First-principles data

According to r²SCAN molecular dynamics, one impact of a neutral 35 eV Ar atom on Si(100)-(2×1) surface with all dimers doubly occupied by Cl (one per dimer atom) (incident along the normal, on a line that passes 1.91 Å from Si 1.2 Å below the top and 0.14 Å from Si 2.5 Å below the top, slab at 0 K) (remark: not checked against measurements; the slab is thin for this impact; one trajectory, not a mean) has a kinetic energy of the Si ejected from the back of 9.33 eV and an exit angle of the Si ejected from the back (from the normal) of 4 degrees.